DFT results

DFT-PBEsol predicts that BaCuGe3 (I4mm) has a lowest zone-center optical phonon frequency (negative if imaginary) of 100.2 cm^-1, a phonon resistivity ρ$_{ph}$ perpendicular to c at T = 300 K of 9.566 μΩ-cm, a 300 K lattice-scattering resistivity along c of 63.26 μΩ-cm, an electron-phonon coupling parameter of 0.268 and an electronic mean free path at T = 300 K of 15.63 nm.
DFT-PBEsol gives ZrVCN (No. 160) a lowest zone-center optical phonon frequency (negative if imaginary) of 167.8 cm^-1.